Crystal, Space group, Functional, Result
Au2YLa, Amm2, r2SCAN meta-GGA, resistivity at 300 K of a square wire 8 nm wide in r2SCAN 42.2 μΩ cm
BaIn2Al2, I4/mmm, r2SCAN meta-GGA, density 5.25 g/cm³; cohesive energy 3.20 eV/atom; states at Fermi level 0.18 per eV per atom
IrScLu, Pnma, "the learned potential PET-MAD, at its own relaxed structure and not DFT's", "volume, as a learned potential alone relaxes it 20.77 Å³ per atom; formation energy, as a learned potential alone relaxes it -0.875 eV per atom; energy above rivals, as a learned potential alone relaxes it -25 meV per atom"
ThRb4O4, C2/m, HSE06 hybrid DFT, computed least direct gap 2.54 eV
Al3NiY, Pnma, r2SCAN meta-GGA, density 4.38 g/cm³; energy above competing phases -2 meV/atom; cohesive energy 4.54 eV/atom; states at Fermi level 0.37 per eV per atom
TiHf2CS2, R-3m, r2SCAN meta-GGA, energy of formation -1.46 eV/atom
MgAgLiI4, I-4, HSE06 hybrid DFT, computed band gap 4.11 eV
ReInO4, I4_1/a, r2SCAN+rVV10, volume 16.7 Å³/atom